First-principles data

When Li on Ga's site next to Mn on Ga's site in wurtzite GaN (space group P63mc) (charge -2, spin 2, about Cs symmetry, nucleus: Ga with 4 N at 1.91 to 1.95 Å, 3.22 Å from the atom with the most spin) is calculated with DD-PBE0 on HSE06 geometries (remark: the isotropic part lacks core polarization), the isotropic hyperfine parameter a(⁶⁹Ga) is 13.2 MHz and the anisotropic part (A∥ − a_iso)/2 of the ⁶⁹Ga hyperfine interaction is 0.81 MHz.
When cobalt disilicide (space group Fm-3m) (fluorite structure, (111)[11-2] shear, other stress components relaxed) is calculated with r2SCAN, the length of the most stretched Si–Si bond at 0% shear strain is 2.656 Å, the length of the most stretched Si–Si bond at 1.4% shear strain is 2.671 Å, the length of the most stretched Si–Si bond at 3.5% shear strain is 2.693 Å, the length of the most stretched Si–Si bond at 7% shear strain is 2.734 Å, the length of the most stretched Si–Si bond at 10.5% shear strain is 2.781 Å and the length of the most stretched Si–Si bond at 14% shear strain is 2.835 Å.
When the reaction MoO2(acac)2* → MoO2(CH3C(O)CHC(CH2)O)(acac)* + H* on Mo(321) (acac: acetylacetonate) is calculated with harmonic transition-state theory on RPBE//rev-vdW-DF2 (remark: the barrier may be far too high, as the path may not begin at the reactant's lowest pose), the 200 °C forward rate constant, log10(k/s⁻¹) is 9.5, the 300 °C forward rate constant, log10(k/s⁻¹) is 10.1 and the 400 °C forward rate constant, log10(k/s⁻¹) is 10.6.
We ran PBEsol on r2SCAN geometries on Pd migration by the vacancy mechanism in TiSi2 (space group Cmcm) (on Si's site, paired with a vacancy of Si, axes a < c < b) (remark: the same calculation in r2SCAN missed its lab check) and found that its activation energy of diffusion at a fixed vacancy concentration is 1.34 eV.
When the step in which adsorbed CCHCH2CHCCH2CH2CO and adsorbed O react to give adsorbed CCHCH2CHCCHCH2CO and adsorbed OH on Pt(111) is calculated with harmonic transition-state theory on rev-vdW-DF2 (remark: this method missed its lab check on barriers), the common logarithm of the rate constant of the forward reaction in s⁻¹ per site, at 200 °C and unit coverages is -0.8, the common logarithm of the rate constant of the forward reaction in s⁻¹ per site, at 300 °C and unit coverages is 1.7, the common logarithm of the rate constant of the forward reaction in s⁻¹ per site, at 400 °C and unit coverages is 3.5 and the log10 of the site-normalized backward rate constant in s⁻¹ at unit coverages, 300 °C is 1.6.
When a C atom (bonded to 3 H and Al) of intact adsorbed AlMeCl2 on amorphous HfO2 with 6.7 OH groups/nm² (adsorbate coverage of 0.84 per nm²) is calculated with HSE06 ΔSCF on r2SCAN+rVV10 geometries (remark: not checked against measurements; one small patch, and a learned potential made the glass; partly dissociated, with a bond stretched by over 18%), the core-level C 1s binding-energy shift (relative to C bonded to 3 H and Al in gaseous AlMeCl2) is -2.83 eV.
We ran rev-vdW-DF2//r2SCAN+rVV10 on the reaction Ti(NMe2)4 → Ti(NMe2)3* + NMe2* (dissociative adsorption) on bare GaAs(110) (1.35 nm² cell) (remark: r2SCAN+rVV10 missed its lab check on barriers; a higher saddle may lie on the way; the saddle covers only a later part of the step; the saddle may be that of another motion) and found that its activation energy with respect to the adsorbed reactant is 0.52 eV, its ETS relative to separated reactants is -0.53 eV and its effective energy barrier (largest climb from any state to any later state on the path) is 0.52 eV.
We ran HSE06 on Al on Zn's site next to Li on Zn's site in InGaZnO4 (space group P2/m) (Ga and Zn ordered in rows, charge +1, spin 1/2, about C1 symmetry, nucleus: Ga with 5 O at 1.87 to 2.12 Å, 1.92 Å from the atom with the most spin) (remark: the isotropic part lacks core polarization) and found that its isotropic hyperfine parameter a(⁶⁹Ga) is -82.3 MHz and its anisotropic part (A∥ − a_iso)/2 of the ⁶⁹Ga hyperfine interaction is -1.27 MHz.
When the etch step *InF3 + *O + HF(g) + HF(g) → *InF3-F + *O-H + HF(g) (HF splitting its H-F bond over InF3 and O, with a second HF as the proton's relay) on fluorinated (111) surface of bixbyite In2O3 (10.1 F per nm²) (at a site with one In that starts bonded to O at 2.09, O at 2.17, O at 2.29, F at 2.11, F at 2.16 and F at 2.24 Å, 1.78 nm² cell) is calculated with HSE06-D3(BJ)//r2SCAN+rVV10 (remark: a surface atom is also pulled from its site; one edge is a state of the slab's back; the surface has many forms, and lower ones may exist), the calculated electronic gap of the thin product slab (surface states included, no gas-phase products present) is 2.54 eV, the highest occupied eigenvalue of the reacted slab, referenced to the vacuum level, with no gas-phase products present is -8.39 eV and the slab LUMO energy vs. vacuum after reaction, with any gas-phase product removed is -5.85 eV.
We ran harmonic transition-state theory on r2SCAN+rVV10//rev-vdW-DF2 on dissociation of adsorbed Al(CH3)2Cl into Al(CH3)2* and Cl* on the Al/Ni-terminated (110) surface of NiAl at a Cp precoverage of 3.7 nm⁻² (periodic surface cell of 1.64 square nanometres) (remark: the same calculation in rev-vdW-DF2 missed its lab check on clean surfaces' barriers; only an estimate, as no saddle converged; may be too fast, as any rise to the separated fragments isn't counted) and found that its 200 °C forward rate constant, log10(k/s⁻¹) is -2.9, its 300 °C forward rate constant, log10(k/s⁻¹) is -0.2, its 400 °C forward rate constant, log10(k/s⁻¹) is 1.7 and its log10 γ (reaction probability per gas-phase collision with the surface, no blocking by the layer, 300 °C) is -11.0.
We ran TASK on r2SCAN geometries on Hf-doped InAs (F-43m, 5.6×10²⁰ cm⁻³, 3.12% of In sites substituted) (periodically arranged neutral impurities, cell dimensions from r2SCAN+rVV10 for the undoped crystal, no spin-orbit interaction) (remark: not checked against measurements; the band is ill-defined, so it's taken as rigid; the sampled k-points may miss some valleys; dopant states pin the Fermi level, so the carrier count is an estimate) and found that its height of the Fermi level above the conduction band bottom is 0.922 eV.
When solid Ga2(C8H5F3NO)2(OtBu)4 (C8H5F3NO has SMILES [O-]C(=Cc1ccccn1)C(F)(F)F) (molecular solid in P21/c, primitive cell of 4 formula units, assumed to pack like the corresponding aluminum compound) is calculated with rev-vdW-DF2, the Ga-O bond length (avg.) is 1.929 Å, the Ga-N bond length (avg.) is 2.121 Å, the shortest intermolecular d(H···H) is 2.14 Å, the shortest intermolecular d(C···H) is 2.73 Å and the shortest intermolecular d(C···C) is 3.38 Å.
We ran r2SCAN+rVV10 on rescaled r2SCAN geometries on He at a vacancy trap on the Al sublattice of Al1 C1 Ti2 (space group P63/mmc) (3-fold Ti-coordinated He, E_f(V_Al) included, relative to He(g) and removed Al in its elemental phase) (remark: not checked against measurements) and found that its E_sol (no ZPE) is 3.78 eV and its heat of solution with the ZPE correction calculated in r2SCAN is 3.83 eV.
When a Ti–vacancy defect pair (Ti_Hf–V_O) in hafnon (hafnium(IV) silicate) (charge +2, atom: Ti with 7 O at 1.86 to 2.33 Å, part of the defect) is calculated with HSE06 ΔSCF on r2SCAN geometries (remark: such values missed their lab check, which had only other elements), the Ti 2p BE shift referenced to the titanium-on-hafnium defect with charge 0 is 0.59 eV.
We ran r2SCAN on a free-standing 1.28 nm thick (100) film of NiSi (space group Pnma) (20 atomic layers, both faces Si-terminated and cut 0.87 Å above the next Ni layer, with 5.4 F atoms/nm² adsorbed in an ordered layer on the top face, 300 K, current along [001]) (remark: not checked against measurements) and found that its ballistic electrical conductance per unit transverse length is 5.31 G₀/nm, its G_ballistic/A is 0.322 ×10¹⁵ S/m², its per-area ballistic conductance ratio (G/A)/(G/A)_bulk is 0.640, its CRTA conductivity divided by the bulk value at identical τ is 0.269 and its ballistic conductance relative to the clean film along the same crystal direction is 0.843.
We ran DD-RSH-CAM on Dy-site Fe in C-type dysprosium sesquioxide (lattice site of multiplicity 8 and Wyckoff letter a, bonded to 6 O, bond lengths averaging 2.28 Å) (remark: this charge state isn't settled) and found that its nearest-neighbour distance dNN of Fe (neighbour: O), charge +3 is 1.90 Å, its Fe displacement from the ideal lattice site, charge state +3 is 0.46 Å, its nearest-neighbour distance dNN of Fe (neighbour: O), charge +1 is 1.97 Å, its Fe displacement from the ideal lattice site, charge state +1 is 0.16 Å, its nearest-neighbour distance dNN of Fe (neighbour: O), charge 0 is 2.10 Å and its Fe displacement from the ideal lattice site, charge state 0 is 0.00 Å.
We ran DD-PBE0 on oxygen vacancy (V_O) in amorphous indium gallium zinc oxide with In:Ga:Zn = 3:1:1 (over 30 sampled electron-trap-capable sites, EC − EF = 0 eV) (remark: a learned potential made the glass; not checked against measurements) and found that its share of sites most stable in charge state 0 is 60 % and its share of sites most stable in charge state +2 is 40 %.
We ran DD-PBE0 on r2SCAN geometries on a single interstitial Ir atom in a-WO3 (ground-state site in each structural model, averaged over models) (remark: not checked against measurements; a learned potential made the glass; charge or spin leaves the guest in some cells; an electronic state is unsure) and found that its double donor level (+2/+1) above Ev is 3.99 eV.
We ran r2SCAN on Si-substituted AlSb (F-43m, Al-site dopant fraction 6.25%, dopant concentration 1.1×10²¹ cm⁻³) (periodically arranged neutral impurities, cell dimensions from r2SCAN+rVV10 for the undoped crystal, no spin-orbit interaction) (remark: not checked against measurements; its carriers are neither clearly free nor bound) and found that its calculated mean energy of the in-gap impurity band above the valence band maximum is 1.44 eV, its calculated onset of the in-gap impurity band (VBM set to zero) is 0.99 eV, its calculated upper edge of the dopant-induced band in the gap with respect to the valence-band maximum is 1.60 eV, its occupied fraction of the impurity-derived gap states is 50 %, its Si character of the in-gap impurity band is 18 % and its proportion of the impurity-induced gap states on the silicon atom's nearest neighbours is 42 %.
When water-induced Si–O bond scission in aqueous Si(OH)2F-OSi(OH)3 (a molecular model of SiO2) (model with 4 extra explicit waters, reacting associatively in pure water) is calculated with B3LYP-D4/C-PCM (remark: this method missed its lab check), the free energy rise between the two structures that determine the ωB97M-V barrier (25 °C) is 47.6 kJ mol⁻¹.
We ran PBEsol on r2SCAN geometries on Ti diffusion by exchange with a vacancy in Al3 Ni2 (space group P-3m1) (on the Ni sublattice, in a pair with one Ni vacancy) (remark: the same calculation in r2SCAN missed its lab check; an upper bound) and found that its activation energy of diffusion at a fixed vacancy concentration is 1.03 eV.
When mode I cleavage on (100) in Au1 Cu3 (space group Pm-3m) (L1₂ structure, cleaved between planes 1.87 Å apart, pure Cu termination on one face and mixed Cu–Au on the other) is calculated with r2SCAN, the rigid-body separation energy E_sep at a crack opening of 0.15 Å is 0.112 J/m2, the rigid-body separation energy E_sep at a crack opening of 0.3 Å is 0.337 J/m2, the rigid-body separation energy E_sep at a crack opening of 0.45 Å is 0.626 J/m2, the rigid-body separation energy E_sep at a crack opening of 0.56 Å is 0.855 J/m2, the rigid-body separation energy E_sep at a crack opening of 0.6 Å is 0.937 J/m2 and the rigid-body separation energy E_sep at a crack opening of 0.8 Å is 1.341 J/m2.
When La-site Cu in hexagonal lanthanum sesquioxide (space group P-3m1) (charge +2, spin 1, about C1 symmetry, nucleus: La with 7 O at 2.29 to 2.70 Å, 2.69 Å from the atom with the most spin) is calculated with HSE06 (remark: a lower, rearranged state exists; the isotropic part lacks core polarization), the smallest-magnitude principal value of the ¹³⁹La hyperfine tensor is -20.5 MHz, the middle eigenvalue of the ¹³⁹La hyperfine interaction tensor (ordered by absolute value) is -20.5 MHz and the largest-magnitude principal value of the HFC tensor A(¹³⁹La) is 22.8 MHz.
When a freestanding 0.59-nm-diameter nanowire oriented along the [10-10] direction of titanium (space group P63/mmc) (8-atom repeat unit) is calculated with r2SCAN (remark: partly reconstructed from the ideal cut; magnetic here, unlike the bulk, perhaps spuriously; a lower magnetic state may have been missed), the N(EF) is 0.391 states/(eV atom).